orthorhombic Al₂GaSb₃ (#44), (010)-oriented surface, 6.5 Å slab by LAK → ionization potential 4.93 eV
diamond (C), (110)-oriented surface, H-terminated 3.8 Å slab by HSE06@PBE → ionization potential 4.48 eV
ScLuO3 (C2/m), (001) surface, 5.9 Å film by PW91 → ionization potential 6.04 eV
CdSe, (110)-oriented slab, thickness ~13 Å, Te replacing the outermost Se atoms by GGA-PBE → ionization potential 5.27 eV
monoclinic ordered HfSSe₀.₅Te₀.₅ (#6), 2D sheet, number of layers: 2 by rev-vdW-DF2 (remark: doubtful) → ionization potential 5.24 eV
Na2Te (Pnma), (010) surface, 9.6 Å film by r²SCAN → ionization potential 4.40 eV
orthorhombic ordered In₀.₅Ga₀.₅P (#31), (100)-oriented surface, 8.0 Å slab by HSE06@PBE → ionization potential 5.86 eV
GaInAsSb (P3m1), (11-20) surface, 4.4 Å film by GGA-PBE → ionization potential 5.20 eV
BiSbTe₃, 2D sheet by GGA-PBEsol → ionization potential 5.27 eV
NaBiSSe (R3m), (11-20) surface, 8.2 Å film by GGA-PBEsol → ionization potential 4.83 eV
orthorhombic AlBGaP₃ (#44), (010)-oriented surface, 3.6 Å slab by r²SCAN → ionization potential 5.41 eV
orthorhombic ordered Ge₀.₅Si₀.₅O₂ (#65), (100)-oriented surface, 9.2 Å slab by GGA-PBE → ionization potential 7.76 eV